Simulation summary

clean wz-ZnO(10-10) surface, surface O atom (bonded to 3 Zn, and to Hf of the adsorbate; 1.0 Å below the adsorbate-free surface's top heavy atom; one of 2 alike) beside the adsorbed product of the step HfCl3* → HfCl2* + Cl* (earlier: HfCl4 dissociates at its bond to Cl), coverage 0.75 × 10¹⁴ cm⁻²; r2SCAN+rVV10 (remark: the product may have lower forms); smallest bonded O–Zn distance 1.98 Å; distance from O to its farthest bonded Zn neighbor 2.09 Å; distance from surface O to the bonded Hf atom of the adsorbate 2.02 Å